Computed values

Within PET-MAD-S 1.6 (machine-learned potential), a neutral Si vacancy (V(Si)) (site 1 of 7) in Si7C (space group C2/m) (silicon-rich, 32 atoms/cell) is found to have a formation energy of 2.09 eV.

Within PBEsol, a N-on-O substitution (N(O)) (site 10 of 10) in Ta3VO10 (space group Pm) (doped with 5% nitrogen) is found to have a net spin moment of the cell of 1 μB and a largest spin moment on one atom of 0.557 μB.

Within r2SCAN, a free-standing 2D crystal of Hf2Zr2Te3Se3S2 is found to have a theoretical band gap of 0.30 eV.

Within PBEsol, the (100) surface of CoPdSi2 (space group P21) (13.8 Å film) is found to have a work function of 4.74 eV.

A Zr-on-Ti substitution (Zr(Ti)) (site 2 of 3) in TaTi3Si4 (space group Pmmm) (substituted fraction x = 1/12) was studied in PBEsol, where its substitution energy equals 0.15 eV.

Within r2SCAN, Y2LuScO6 (space group R3) (remark: doubtful: it includes the strain energy of another functional's geometry) is found to have a formation energy of -3.92 eV per atom.

Within PBE, B2NAs (010) (space group C2/m) (thickness t = 6.6 Å) is found to have a mean distance to the nearest neighbour of 1.610 Å, a distance between the film's outermost nuclei of 6.079 Å and a shortest distance between two atoms of 1.436 Å.

AuCu3-type LaPd3 (111) (thickness t = 4.8 Å) was studied in r2SCAN (remark: doubtful: it includes the strain energy of another functional's geometry), where its surface energy equals 1.08 J/m².

Within WC, a (001) film of LaSe (about 9 Å thick, with Sc for the outermost La) is found to have a density of states within about 0.2 eV of the Fermi level of 0.667 states/eV per atom.

The (101) surface of LaMn2Si2 (space group I4/mmm) (3.8 Å film) was studied in PBE, where its magnetic moment equals 1.23 μB per atom.

Within PBEsol+U, ordered Mg0.2Zn0.8O (space group R3m) is found to have a theoretical widest gap near the Fermi level of 1.618 eV and a theoretical gap between filled and empty levels of 1.618 eV. In the lab, Mg0.2Zn0.8O (alloy, wurtzite, P63mc) shows an optical gap of 3.75 eV (film, 300 K, nominal composition, Mg fraction 0.1725 by EDX, Tauc plot of absorption).

Within PBEsol, ZrPtSi (110) (space group F-43m) (thickness t = 8.6 Å) is found to have a mean distance to the nearest neighbour of 2.527 Å, a distance between the film's outermost nuclei of 6.579 Å and a shortest distance between two atoms of 2.431 Å.

A (110) film of CoFe (about 8 Å thick, with Ti for the outermost Fe) was studied in r2SCAN (remark: doubtful), where its density of states within about 0.2 eV of the Fermi level equals 0.430 states/eV per atom, its spin polarisation near the Fermi level equals -1.28 % and its largest spin moment on one atom equals 3.023 μB.

Within PBEsol, WTiC2 (11-20) (space group R-3m) (thickness t = 7.6 Å) is found to have a work function of 4.20 eV.

Within GFN1-xTB (tight binding), neutral F at an interstitial site (F(i)) in TiMoS2Se2 (space group P3m1) (24-atom supercell) is found to have a density of states within about 0.4 eV of the Fermi level of 0.623 states/eV per atom.

Within LDA, a sheet of BN (space group P-6m2) (4 layers) (remark: doubtful) is found to have an electron affinity of 2.07 eV. As measured, BN (cubic, F-43m) has an electron affinity of -0.3 eV.